Computed values

According to DFT (r2SCAN), α-Zr(SO4)2 has a VB1–VB2 splitting of 0.00 eV.
According to DFT (r2SCAN), BaLu2O4 in Cmcm has a VB1–VB2 splitting of 0.00 eV.
According to r2SCAN+rVV10, Cs2HfSeS2 in Cmcm has a VB1–VB2 splitting of 0.12 eV.
According to DFT (r2SCAN), CsTaMoO6 in Imma has a VB1–VB2 splitting of 0.00 eV.
At the DFT (r2SCAN) level, SnSiF6 in C2/c shows a VB1–VB2 splitting of 0.00 eV.
At the r2SCAN+rVV10 level, Rb4PbP2Se8 in Ibam shows a VB1–VB2 splitting of 0.01 eV.
According to r2SCAN+rVV10, Rb2HgCl2F2 in I4/mmm has a VB1–VB2 splitting of 0.24 eV.
At the DFT (r2SCAN) level, K2PbO3 in P63/mcm shows a VB1–VB2 splitting of 0.00 eV.
At the DFT (r2SCAN) level, K3Pr2SmO6 in C2/m shows a VB1–VB2 splitting of 0.00 eV.
According to DFT (r2SCAN), Sr2MgMoO6 in P21/c has a VB1–VB2 splitting of 0.00 eV.
According to DFT (r2SCAN), Pr3GeO5(PO4) in P21/c has a VB1–VB2 splitting of 0.00 eV.
At the DFT (r2SCAN) level, NaPbClF2 in Cmcm shows a VB1–VB2 splitting of 0.08 eV.
At the r2SCAN+rVV10 level, Cs2ThI4Br2 in C2/m shows a VB1–VB2 splitting of 0.12 eV.
According to DFT (r2SCAN), Ca3Rh2(SeO3)6 in R-3c has a VB1–VB2 splitting of 0.00 eV.
At the r2SCAN+rVV10 level, RbK2Tl2Cl5 in Immm shows a VB1–VB2 splitting of 0.30 eV.
At the DFT (r2SCAN) level, Lu2Ge2O7 in P-1 shows a VB1–VB2 splitting of 0.00 eV.
According to r2SCAN+rVV10, CsSnI3 in P4/mbm has a VB1–VB2 splitting of 1.40 eV.
At the r2SCAN+rVV10 level, K2LiRhCl6 in P-3m1 shows a VB1–VB2 splitting of 0.00 eV.
According to DFT (r2SCAN), BaIn2ZrF8 in P2/m has a VB1–VB2 splitting of 0.68 eV.
At the DFT (r2SCAN) level, CuPO3 in C2/m shows a VB1–VB2 splitting of 0.71 eV.
At the DFT (r2SCAN) level, K5O2Cl in I4/mcm shows a VB1–VB2 splitting of 0.00 eV.
According to DFT (r2SCAN), Pb(SCN)Cl in Pnma has a VB1–VB2 splitting of 0.10 eV.
According to r2SCAN+rVV10, OsC4O4Cl2 in P42/mnm has a VB1–VB2 splitting of 0.00 eV.
At the DFT (r2SCAN) level, LaY(PO4)2 in P-3m1 shows a VB1–VB2 splitting of 0.04 eV.
According to DFT (r2SCAN), K4Ta2O7 in C2/m has a VB1–VB2 splitting of 0.09 eV.
According to DFT (r2SCAN), YNb2O5N in P1 has a VB1–VB2 splitting of 0.05 eV.
According to DFT (r2SCAN), Rb3LaO3 in Imma has a VB1–VB2 splitting of 0.00 eV.
At the r2SCAN+rVV10 level, Rb3Mg2Cl7 in I4/mmm shows a VB1–VB2 splitting of 0.00 eV.
At the DFT (r2SCAN) level, SrCu2F8 in I-4 shows a VB1–VB2 splitting of 0.00 eV.
According to DFT (r2SCAN), Li2YInS4 in P2/m has a VB1–VB2 splitting of 0.01 eV.
According to r2SCAN+rVV10, C8H15ClN2O in P-1 has a VB1–VB2 splitting of 0.03 eV.
At the r2SCAN+rVV10 level, TlAgThSe3 in Cmcm shows a VB1–VB2 splitting of 0.00 eV.